First-principles data

formula, case, method, remark, result
atomic F on the Ru/Si-terminated CsCl-type RuSi(110) surface, "1.4 F atoms/nm², most stable site", rev-vdW-DF2, -, "ν_min(F) (lowest of 3 modes, fixed host) 94 cm-1; middle of the three vibrational frequencies of F (host atoms fixed) 121 cm-1; F vibrational frequency (highest of three modes, frozen lattice) 590 cm-1"
added fluorine atom in amorphous Ti37Al27C36, "in one cell, at the most stable site, with nearby atoms Al 1.90, Ti 2.14, Ti 2.38 Å away", DFT-r2SCAN, "a most stable site has a host atom moved to another place, and a lower one may have been missed; a learned potential made the glass", "fluorine vibrational wavenumber in the fixed host (lowest of three modes) 174 cm-1; F vibrational frequency (host atoms fixed, middle of three modes) 268 cm-1; F vibrational frequency (frozen host, highest of three modes) 340 cm-1"
atomic F on the Al-terminated θ-CuAl2(001) surface, "1.4 F atoms/nm², most stable site", rev-vdW-DF2, not fully relaxed, "ν_min(F) (lowest of 3 modes, fixed host) 63 cm-1; middle of the three vibrational frequencies of F (host atoms fixed) 120 cm-1; F vibrational frequency (highest of three modes, frozen lattice) 554 cm-1"
added fluorine atom in amorphous Ru50Ta50, "strongest binding site in one cell, Ta neighbor distances 2.09/2.14/2.19 Å", DFT-r2SCAN, a learned potential made the glass, "fluorine vibrational wavenumber in the fixed host (lowest of three modes) 132 cm-1; F vibrational frequency (host atoms fixed, middle of three modes) 365 cm-1; F vibrational frequency (frozen host, highest of three modes) 421 cm-1"